First-principles data

DFT (r2SCAN) gives BaSrRuSnO6 (I-4) (remark: doubtful: it includes the strain energy of another functional's geometry) an E_mix (ref. Sr₂RuSnO₆ and Ba₂RuSnO₆, both I4/m) of 7.002 meV/atom.